Calculated properties

Ru (P6₃/mmc, No. 194), under hydrostatic tension | r2SCAN meta-GGA (remark: past the first instability in r2SCAN) | Ru–Ru distance for the most elongated neighbor pair under 10% average linear strain 2.996 angstrom | Ru–Ru distance for the most elongated neighbor pair under 12% average linear strain 3.058 angstrom | Ru–Ru distance for the most elongated neighbor pair under 14% average linear strain 3.125 angstrom | Ru–Ru distance for the most elongated neighbor pair under 16% average linear strain 3.190 angstrom | Ru–Ru distance for the most elongated neighbor pair under 18% average linear strain 3.262 angstrom